4H-SiC, F–Cl complex (Fᵢ–Cl(C)), 4H polytype, charge +1, spin 1/2, on the hexagonal site of C, about C1 symmetry, nucleus: C with 4 Si at 1.84 to 1.91 Å, 1.84 Å from the atom with the most spin by DD-PBE0 on HSE06 geometries => isotropic ¹³C hyperfine coupling a 24.6 MHz, axial ¹³C hyperfine coupling b (A∥ = a + 2b) 1.16 MHz, net spin on the atom (in its Voronoi cell) 0.025 electrons
C (No. 227), Sn–Mg complex (Sn(C)–Mg(C)), charge -1, spin 1/2, about C1 symmetry, nucleus: C with 4 C at 1.45 to 1.65 Å and 1 Mg at 1.84 Å, 3.07 Å from the atom with the most spin by r2SCAN on HSE06 geometries (remark: in a test radical the isotropic part was over 25% off the all-electron value) => isotropic ¹³C hyperfine coupling a -15.9 MHz, axial ¹³C hyperfine coupling b (A∥ = a + 2b) 1.61 MHz